DFT results

v2-sregTM predicts that cubic CuAlC₄N₄ in P4̄3m has a calculated band gap Eg of 2.97 eV.